DFT results

Within DFT (r2SCAN), the (151) surface plane of Fe2U3Ge7 (space group No. 65) is found to have a ΔE_ads(COOH) at the r²SCAN level of -1.87 eV, a ΔE_ads(HCOO) at the r²SCAN level of -3.03 eV and an adsorption energy of COOH relative to that of HCOO at the r²SCAN level of 1.163 eV. The (10-14) surface plane of Ni15O16 (space group No. 166) was studied in DFT (r2SCAN), where its ΔE_ads(COOH) at the r²SCAN level equals -0.52 eV, its ΔE_ads(HCOO) at the r²SCAN level equals -1.27 eV and its adsorption energy of COOH relative to that of HCOO at the r²SCAN level equals 0.751 eV. Within DFT (r2SCAN), the (0001) surface plane of Fe2Mn3Ge3 (space group No. 193) is found to have a ΔE_ads(COOH) at the r²SCAN level of -1.13 eV, a ΔE_ads(HCOO) at the r²SCAN level of -2.32 eV and an adsorption energy of COOH relative to that of HCOO at the r²SCAN level of 1.192 eV.